r2SCAN+rVV10 gives the reaction N-H* + ZnMe2 → N-ZnMe* + CH4 (first ligand exchange) on β-Si₃N₄(0001) slab with 6.0 NH₂ and 6.0 NH surface sites per nm² (1.50 nm² supercell) (remark: charges from the smooth valence density) a net charge on the reacting H atom from Bader analysis of the transition state of 0.36 e, a net charge on the reacting Zn atom from Bader analysis of the transition state of 0.99 e and a net charge on the reacting C atom from Bader analysis of the transition state of -0.40 e. r2SCAN+rVV10 gives the reaction O-H* + Ge(OEt)4 → O-Ge(OEt)3* + EtOH (first ligand exchange) on OH-terminated α-cristobalite SiO₂(101) with 4.9 OH nm⁻² as single silanols (1.63 nm² supercell) (remark: charges from the smooth valence density) a net charge on the reacting H atom from Bader analysis of the transition state of 0.66 e and a net charge on the reacting Ge atom from Bader analysis of the transition state of 2.45 e.